Simulation summary

- Ba3Ti2O7 (Imm2): rigid-ion Morse (force field) (remark: doubtful) compression modulus 121 GPa